| formula | space group | system | method | density of states within about 0.2 eV of the Fermi level [states/eV per atom] | energy relative to the unstrained cell [meV/atom] | mean in-plane stress, positive in tension [GPa] |
|---|---|---|---|---|---|---|
| orthorhombic V3B4 | Immm | +0.8% biaxial strain in the (001) plane | DFT-PBEsol | 0.418 | 2.148 | 5.326 |